Computed values

Within r2SCAN, an O atom (bonded to 2 In and 1 Ga; 3.55 Å from the defect) at interstitial H (charge -1; as a hydroxyl; nearest metals Ga at 2.4 Å, Zn at 2.5 Å, Zn at 2.9 Å, Zn at 2.9 Å and Ga at 3.1 Å) in a-InGaZnO4 cooled at a rate of 3 × 10¹² K/s (remark: not checked against measurements; a learned potential made the glass; metals trap two of the electrons, and in HSE06 such forms are almost never as stable as charge +1; without the cell's charged background, about 0.2 eV higher per unit of positive charge; with the core hole its sign may differ) is found to have an O 1s XPS binding energy shift (initial-state approximation) referenced to the mean of all O sites in the defect-free film of -0.48 eV and an initial-state chemical shift of the O 1s XPS binding energy from the same atom's defect-free value of -0.03 eV.